Computed values

TaSiC2 (P3m1) | DFT-PBE | near-Fermi-level density of states (DOS, window half-width ≈ 0.2 eV): 0.482 states/eV per atom | mean Fermi velocity ⟨v_F⟩: 3.322 10⁵ m/s
B2 IrAl | DFT-PBE | mean Fermi velocity ⟨v_F⟩: 4.365 10⁵ m/s | Hill-averaged shear modulus G_H: 90.96 GPa | VRH Young's modulus: 241.3 GPa | elastic stiffness coefficient c11: 305.7 GPa | elastic stiffness coefficient c12: 195.2 GPa | elastic stiffness coefficient c44: 127.0 GPa
HfZr2CN2 (P3m1) | DFT-PBEsol | mean atomic volume: 12.0 Å3/atom
antifluorite K2Se (Fm-3m) | GW (G0W0@PBE) | computed band gap: 3.81 eV